* interstitial H near the pseudomorphic In₀.₅Ga₀.₅As/InP(001) interface, 3.4 Å into the InP layer from interface 1, coordination 1 P (q = +1) and 1 In (q = -1): TASK (remark: one site in one model; a metastable level in HSE06; its depth differs with its charge; the same calculation in HSE06 missed its lab check) transition level above valence band of In0.5Ga0.5As (0/-1) 0.39 eV
* H added to a regular As-As bond near the interface of Al₂O₃ on the As-terminated (001) face of In₀.₅Ga₀.₅As, bottom As-terminated (001) In₀.₅Ga₀.₅As/Al₂O₃ interface #2, site 1.2 Å into In₀.₅Ga₀.₅As: TASK (remark: one site in one model; one charge is only metastable; the passivant doesn't stay bonded at the defect; includes a wider rearrangement of the stack; the same calculation in HSE06 missed its lab check) transition level above valence band of In0.5Ga0.5As (+2/+1) -1.98 eV